DFT results

W2S3 (P21/m, monoclinic) by hybrid DFT (HSE06) => density of states within about 0.2 eV of the Fermi energy 0.165 states/eV per atom
IrNiPd4 (Amm2), +1.5% biaxial strain in the (001) plane by DFT (r2SCAN) => density of states within about 0.2 eV of the Fermi energy 1.048 states/eV per atom, DOS spin polarization near EF -24.89 %, maximum site-projected spin moment 1.191 Bohr magnetons
Hf2CoGe2 (C2/m, monoclinic), at 15 GPa by optPBE-vdW => density of states within about 0.2 eV of the Fermi energy 0.507 states/eV per atom
trigonal BaSi2 (P-3m1, trigonal), -1.5% biaxial strain in the (11-20) plane by DFT (r2SCAN) => density of states within about 0.2 eV of the Fermi energy 0.307 states/eV per atom, ⟨vF⟩ 5.842 10⁵ m/s, strain-induced change in total energy 4.320 meV per atom, average in-plane stress (tensile positive) -1.800 GPa